First-principles data

cubic Mg16ZnAl12 (No. 217) was studied in r2SCAN, where its density equals 2.28 g/cm³, its energy above competing phases equals 32 meV/atom, its cohesive energy equals 2.48 eV/atom and its states at Fermi level equals 0.29 per eV per atom.

tetragonal YZnAsO(102) surface (No. 129) was studied in r2SCAN, where its surface energy equals 0.74 J/m2.

Within time-dependent r2SCAN, cubic GaTa4Te4Se4 (No. 216) is found to have a main peak of electron energy loss by TDDFT of 18.9 eV.

Within PBEsol, hexagonal MgIr2(11-22) surface (No. 194) is found to have a work function of 4.65 eV.